Formula	Symmetry	System	Theory	Remark	Result
hafnium(III) nitride (HfN)	Fm-3m	point defect Co_N, chemical-potential range limited by precipitation of the pure elements or by vacancies forming spontaneously, without other compounds as competing phases	r2SCAN	not checked against measurements	E_sol(Co), Hf-rich, μ_Co = E_bulk(Co) 1.92 eV; E_sol(Co), N-rich, μ_Co = E_bulk(Co) 2.80 eV
copper dialuminide (CuAl2)	I4/mcm	point defect Ni_Al, chemical-potential range limited by precipitation of the pure elements or by vacancies forming spontaneously, without other compounds as competing phases	optB86b-vdW on r²SCAN geometries	not checked against measurements	E_sol(Ni), Cu-rich, μ_Ni = E_bulk(Ni) 0.06 eV; E_sol(Ni), Al-rich, μ_Ni = E_bulk(Ni) 0.30 eV
interstitial Al in amorphous CaMgSi2O6	-	q = +1, EF = Eg/2 above the VBM, average of the lowest-energy sites of all cells	r2SCAN	not checked against measurements; a learned potential made the glass	formation energy in the Al-rich limit (bulk Al reference) -1.06 eV; solution energy relative to a free Al atom -4.65 eV
single Zn interstitial in densified amorphous SiO2	-	q = +2, EF = Eg/2 above the VBM, average of the lowest-energy sites of all cells	PBEsol on r²SCAN geometries	not checked against measurements; the glass is a bond-switching model	formation energy in the Zn-rich limit (bulk Zn reference) 2.46 eV; solution energy relative to a free Zn atom 0.88 eV
tantalum(III) nitride (TaN)	P-6m2	point defect Ru_N	PBEsol on r²SCAN geometries	not checked against measurements; may not be converged with the cell's size	defect formation energy of dissolved Ru, chemical potentials set by bulk Ru and N2 11.08 eV
interstitial Ag in amorphous W36Si14N50	-	inserted into the largest voids, then relaxed, average over sites	PBEsol on r²SCAN geometries	not checked against measurements; a learned potential made the glass	formation energy in the Ag-rich limit (bulk Ag reference) 0.93 eV
hafnium diboride	No. 191	copper replacing boron	PBEsol on r²SCAN geometries	not checked against measurements; may not be converged with the cell's size	Cu impurity formation energy, referenced to bulk Cu and bulk B 2.51 eV
an extra Ir atom in hydrogenated amorphous silicon nitride (SiN:H) with 20% H	-	charge 0, mean over cells' lowest sites	DD-PBE0 on r²SCAN geometries	not checked against measurements; the glass is a bond-switching model	solution energy relative to a free Ir atom -4.84 eV
hydrogen-containing amorphous carbon (36 at.% H, cell formula C96H54)	-	one HCl molecule, deepest energy well in a single cell, centered 2.78 Å from the closest atom of the undisturbed matrix, with a closest contact of 2.22 Å between H and C	PBE0-D3(BJ) on r²SCAN+rVV10 geometries	not checked against measurements; the glass is a bond-switching model; for the intact gas, which may also react with the glass	incorporation energy relative to the isolated gas species (negative if bound) -0.57 eV
Nb2O5 glass	-	one Ne atom, deepest energy well in a single cell, centered 2.77 Å from the closest atom of the undisturbed matrix, with a closest contact of 2.82 Å between Ne and O	r²SCAN on r²SCAN+rVV10 geometries	not checked against measurements; a learned potential made the glass	incorporation energy relative to the isolated gas species (negative if bound) -0.03 eV
hydrogenated amorphous SiCN with 39 atomic percent hydrogen (simulated as Si36N22C28H54)	-	one Xe atom, deepest energy well in a single cell, centered 2.69 Å from the closest atom of the undisturbed matrix, with a closest contact of 2.78 Å between Xe and H	rev-vdW-DF2 on r²SCAN+rVV10 geometries	not checked against measurements; the glass is a bond-switching model	incorporation energy relative to the isolated gas species (negative if bound) -0.18 eV
scandium trialuminide (Al3Sc)	Pm-3m	oxygen trapped by the aluminum vacancy, vacancy creation plus O insertion beside 3 Al and 2 Sc, H2O dissociating to supply O and give off H2, removed Al at the pure element's chemical potential	RPBE on rescaled r²SCAN geometries	not checked against measurements	energy of solution ΔE_sol (ZPE not included) 0.91 eV; ΔE_sol (with r2SCAN ZPE correction) 0.68 eV
interstitial Ru in amorphous Y2Si2O7	-	q = +2, EF = Eg/2 above the VBM, average of the lowest-energy sites of all cells	r²SCAN+rVV10 on r²SCAN geometries	not checked against measurements; a learned potential made the glass	formation energy in the Ru-rich limit (bulk Ru reference) 3.11 eV; solution energy relative to a free Ru atom -3.56 eV
amorphous SiOₓ (x = 1.5) containing one interstitial Ru atom	-	q = +1, EF = Eg/2 above the VBM, average of the lowest-energy sites of all cells	r²SCAN+rVV10 on r²SCAN geometries	not checked against measurements; the glass is a bond-switching model	formation energy in the Ru-rich limit (bulk Ru reference) 2.50 eV; solution energy relative to a free Ru atom -4.17 eV
H-free amorphous silicon oxycarbide with 9 at.% C (Si42C10O64 model)	-	one NH3 molecule, deepest energy well in a single cell, centered 2.29 Å from the closest atom of the undisturbed matrix, with a closest contact of 1.96 Å between N and Si	rev-vdW-DF2 on r²SCAN+rVV10 geometries	not checked against measurements; the glass is a bond-switching model; for the intact gas, which may also react with the glass	incorporation energy relative to the isolated gas species (negative if bound) -1.27 eV
one Al interstitial in hydrogenated amorphous silicon carbide, a-SiC:H, at 42% H	-	q = +1, EF = Eg/2 above the VBM, average of the lowest-energy sites of all cells	DD-PBE0 on r²SCAN geometries	not checked against measurements; the glass is a bond-switching model	solution energy relative to a free Al atom -1.87 eV
interstitial Rh in amorphous Ta39Al14N47	-	inserted into the largest voids, then relaxed, average over sites	PBEsol on r²SCAN geometries	not checked against measurements; a learned potential made the glass	formation energy in the Rh-rich limit (bulk Rh reference) 0.63 eV
Ga2O3 glass	-	one He atom, deepest energy well in a single cell, centered 2.72 Å from the closest atom of the undisturbed matrix, with a closest contact of 2.76 Å between He and O	r²SCAN+rVV10	not checked against measurements; a learned potential made the glass	incorporation energy relative to the isolated gas species (negative if bound) 0.00 eV; zero-point energy correction to the solution energy 0.03 eV
an extra Mo atom in amorphous GeSe2	-	charge +3, Fermi level at mid-gap, mean over cells' lowest sites	HSE06 on r²SCAN geometries	not checked against measurements; a learned potential made the glass; the guest binds to a flaw of the glass in some cells; the glass settled further in some cells; charge or spin leaves the guest in some cells	solution energy relative to a free Mo atom -2.98 eV
Si4O5N2 glass	-	one CH4 molecule, deepest energy well in a single cell, centered 2.63 Å from the closest atom of the undisturbed matrix, with a closest contact of 2.17 Å between H and O	r²SCAN on r²SCAN+rVV10 geometries	not checked against measurements; a learned potential made the glass	incorporation energy relative to the isolated gas species (negative if bound) 0.40 eV
dinickel silicide (Ni2Si)	Pnma	point defect C_i, lowest-energy site, C coordinated by 2 Si and 4 Ni, C from CH4 with H2 as by-product	PBEsol on rescaled r²SCAN geometries	not checked against measurements	energy of solution ΔE_sol (ZPE not included) 4.09 eV; ΔE_sol (with r2SCAN ZPE correction) 3.57 eV
borosilicate glass with 4 B per 15 Si and one extra Zn atom	-	q = +1, EF = Eg/2 above the VBM, average of the lowest-energy sites of all cells	r²SCAN+rVV10 on r²SCAN geometries	not checked against measurements; the glass is a bond-switching model	formation energy in the Zn-rich limit (bulk Zn reference) 2.12 eV; solution energy relative to a free Zn atom 0.43 eV
interstitial Al solute atom in hydrogen-containing amorphous silicon nitride (SiN:H, 20% H)	-	charge state q = 0, lowest-energy site per supercell, averaged over supercells	HSE06 on r²SCAN geometries	not checked against measurements; the glass is a bond-switching model; an electronic state is unsure; charge or spin leaves the guest in some cells; the guest binds to a flaw of the glass in some cells	solution energy relative to a free Al atom -3.06 eV
interstitial Cu in amorphous Ge2As3Se5	-	q = -1, EF = Eg/2 above the VBM, average of the lowest-energy sites of all cells	r2SCAN	not checked against measurements; a learned potential made the glass; the guest binds to a flaw of the glass in some cells; the glass settled further in some cells	formation energy in the Cu-rich limit (bulk Cu reference) 0.50 eV; solution energy relative to a free Cu atom -3.40 eV